Computed values

Sc5GeSeS4 (C2/m), +2.4% biaxial strain in the (010) plane; MACE-MPA-0 (machine-learned potential); energy relative to the unstrained cell 11.00 meV/atom; mean in-plane stress, positive in tension 3.410 GPa
URuB4 (Cmmm), +3% uniaxial strain along [001]; MACE-MPA-0 (machine-learned potential); energy relative to the unstrained cell 10.54 meV/atom; uniaxial stress, positive in tension 11.90 GPa
NiCoP (P4/nmm, tetragonal), -1.5% isotropic strain within the (100) plane; PBEsol; energy relative to the unstrained cell 5.691 meV/atom; mean in-plane stress, positive in tension -5.859 GPa
Ti4SnS10 (C2/m), +3.6% biaxial strain in the (001) plane, other dimensions held; PET-MAD-S 1.6+D3(BJ) (machine-learned potential); energy relative to the unstrained cell 16.02 meV/atom; mean in-plane stress, positive in tension 3.183 GPa
GaAgTi (P6₃/mmc, hexagonal), +0.5% isotropic strain within the (0001) plane; r2SCAN (remark: doubtful); energy relative to the unstrained cell 0.657 meV/atom
Pt2Mo-type Ni₂V (Immm, orthorhombic), +3% shear, axes [010] and [100]; MACE-MPA-0 (machine-learned potential); energy relative to the unstrained cell 3.961 meV/atom; shear stress 3.656 GPa
Ni₈CoFe₃ (Cmmm, orthorhombic), +1.5% isotropic strain within the (001) plane; MEAM (force field); energy relative to the unstrained cell 4.564 meV/atom; mean in-plane stress, positive in tension 4.240 GPa
Sn₂Cu₂AuNi₃ (Amm2, orthorhombic), uniaxial [001] strain of +1%; SevenNet-l3i5 (machine-learned potential); energy relative to the unstrained cell 0.328 meV/atom; uniaxial stress, positive in tension 0.724 GPa
Ta3WB3 (R3m), +2.25% uniaxial strain along [0001], other dimensions held; MACE-MPA-0 (machine-learned potential); energy relative to the unstrained cell 4.817 meV/atom; uniaxial stress, positive in tension 5.330 GPa
Ni₇W (P-6m2, hexagonal), uniaxial [1-100] strain of +3%; PET-OMat-S (machine-learned potential); energy relative to the unstrained cell 7.611 meV/atom; uniaxial stress, positive in tension 7.127 GPa
antiperovskite AlTi₃N, +1.5% isotropic strain within the (111) plane; PET-OMAD-S (machine-learned potential); energy relative to the unstrained cell 4.188 meV/atom; mean in-plane stress, positive in tension 3.231 GPa
Cs2TcF6 (P-3m1), +1.5% shear strain between [1-100] and [0001]; MACE-MPA-0 (machine-learned potential); energy relative to the unstrained cell 0.090 meV/atom; shear stress 0.093 GPa
IrTi (P4/mmm, tetragonal), uniaxial [001] strain of -1.6%; OFR2 (remark: doubtful); energy relative to the unstrained cell 3.029 meV/atom
Ga2SeS (R3m), +1% biaxial strain in the (0001) plane; PET-OMat-S+D3(BJ) (machine-learned potential); energy relative to the unstrained cell 1.764 meV/atom; mean in-plane stress, positive in tension 1.195 GPa
W₄VGe₃ (I4/mcm, tetragonal), (001) biaxial strain, ε∥ = +1.5%, ε⊥ = 0; PBEsol; energy relative to the unstrained cell 11.65 meV/atom; mean in-plane stress, positive in tension 8.333 GPa
Ti5C4N (Immm), +2.25% biaxial strain in the (010) plane; MACE-MPA-0 (machine-learned potential); energy relative to the unstrained cell 19.65 meV/atom; mean in-plane stress, positive in tension 13.12 GPa
Ni₃PdTi₂HfP₄ (Pm, monoclinic), (001) biaxial strain, ε∥ = +2%, ε⊥ = 0; PET-MAD-S 1.6 (machine-learned potential); energy relative to the unstrained cell 12.03 meV/atom; mean in-plane stress, positive in tension 6.490 GPa
Ba4RhP (C2/m), -0.8% biaxial strain in the (001) plane; MACE-MPA-0 (machine-learned potential); energy relative to the unstrained cell 0.315 meV/atom; mean in-plane stress, positive in tension -0.131 GPa
zinc tin antimonide (ZnSnSb₂) (I-42d, tetragonal), uniaxial [100] strain of -1.5%; PET-OMat-S (machine-learned potential); energy relative to the unstrained cell 0.765 meV/atom; uniaxial stress, positive in tension -0.489 GPa
Zn₅Hg₃S₅Se₃ (P3m1, trigonal), -0.5% isotropic strain within the (0001) plane; MACE-MPA-0 (machine-learned potential); energy relative to the unstrained cell 0.349 meV/atom; mean in-plane stress, positive in tension -0.471 GPa
cesium lead iodide (CsPbI₃) (Cmcm, orthorhombic), +0.8% isotropic strain within the (001) plane; PET-OMAD-S (machine-learned potential); energy relative to the unstrained cell 0.317 meV/atom; mean in-plane stress, positive in tension 0.139 GPa
AlGaIn₂Sb₂As₂ (Cm, monoclinic), uniaxial [001] strain of -1.6%; r2SCAN; energy relative to the unstrained cell 1.864 meV/atom; uniaxial stress, positive in tension -1.273 GPa
C₂₂H₁₂S₂ (P2₁, monoclinic), +3% shear, axes [010] and [100]; SevenNet-0+D3(BJ) (machine-learned potential); energy relative to the unstrained cell 0.220 meV/atom; shear stress 0.234 GPa
SnPt₂Y (P6₃/mmc, hexagonal), uniaxially strained by +3% along [1-100], zero transverse strain; PET-OMAD-S (machine-learned potential); energy relative to the unstrained cell 11.35 meV/atom; uniaxial stress, positive in tension 5.857 GPa